Simulation summary

According to RPBE//r2SCAN+rVV10, the reaction Al(CH3)2* + F* + Al(CH3)3(g) → Al(CH3)3* + AlF(CH3)2(g) at a top Al atom (originally bonded to 5 F) on (112̄0) surface of α-AlF₃ (periodic surface cell, 1.39 nm² in area) (remark: not checked against measurements; a state may be metastable; includes a rearrangement of the surface) has a reaction energy of the ligand's uptake of 0.59 eV. According to HSE06-D3(BJ)//r2SCAN+rVV10, the reaction Al* + F* + H(Me2amd)(g) → Al(Me2amd)* + HF(g) (Me2amd = N,N'-dimethylacetamidinate) at a top Al atom (originally bonded to 3 O and 3 F) on fluorinated α-Al₂O₃(0001) with 15.3×10¹⁴ F/cm² (periodic surface cell, 1.37 nm² in area) (remark: not checked against measurements) has a reaction energy of the ligand's uptake of 2.04 eV. According to RPBE//r2SCAN+rVV10, the reaction Hf(acnac)* + Hacnac(g) → Hf(acnac)2* + H* (on O) (acnac = 4-iminopent-2-en-2-olate) at a top Hf atom (originally bonded to 5 O) on bare a-HfO₂ (periodic surface cell, 1.19 nm² in area) (remark: not checked against measurements; a state may be metastable; one patch of a glass that a learned potential made) has a reaction energy of the ligand's uptake of 1.35 eV. According to r2SCAN+rVV10, the reaction Zr(NH3)* + NH3(g) → Zr(NH3)2* at the added Zr atom (originally bonded to 6 F) on β-ZrF₄(100) carrying one extra ZrF₄ formula unit (periodic surface cell, 1.54 nm² in area) (remark: not checked against measurements) has a reaction energy of the ligand's uptake of -1.53 eV.